Calculations on Y2ScAl3N6 (space group C2/m) with HSEsol yield a calculated band gap of 1.78 eV. With PBEsol, we obtain for a 2D sheet of yttrium monochloride (YCl) a calculated band gap of 0.00 eV. With HSE06, we obtain for the (11-20) surface of AgBiPI (space group R3m) (6.1 Å film) a calculated band gap of 0.00 eV. Calculations on SnSi2Ge3 (space group P1) with PBEsol (remark: doubtful: the gap is so narrow that the bands may be crossed or inverted) yield a calculated band gap of 0.14 eV.